Q: What does r²SCAN + spin-orbit coupling give for V2RhPt8 (space group C2/m)?
A: The orbital magnetic moment of vanadium with spins along [1 0 −0.30] is 0.062 μB, the orbital magnetic moment of rhodium with spins along [1 0 −0.30] is 0.008 μB, the orbital magnetic moment of vanadium with spins along [0.17 0 1] is 0.075 μB and the orbital magnetic moment of rhodium with spins along [0.17 0 1] is 0.010 μB.

Q: What does r²SCAN+rVV10 give for the 121Sb Mössbauer spectrum of monoclinic CdSnSbAs (space group Cc)?
A: The chemical isomer shift of antimony with respect to InSb is -0.06 mm/s.